Simulation summary

With r²SCAN+rVV10, we obtain for the nonpolar orthorhombic Pbcn polymorph of Hf$_{0.5}$Zr$_{0.5}$O$_2$ (clamped to the polar phase's (001) plane at 0% biaxial strain, in its own lowest orientation, one quasi-random Hf16Zr16O64 cell) an effective coordination number of Hf of 5.9, a mean bond length around Hf of 2.092 angstrom, an effective coordination number of Zr of 5.8, a mean bond length around Zr of 2.106 angstrom, an effective coordination number of O of 2.9 and a mean bond length around O of 2.099 angstrom.
Calculations on polar orthorhombic (Pca21) HfO2 ((111) film at -3% biaxial strain) with r²SCAN+rVV10 yield an effective coordination number of Hf of 6.8, a mean bond length around Hf of 2.109 angstrom, an effective coordination number of O of 3.4 and a mean bond length around O of 2.107 angstrom.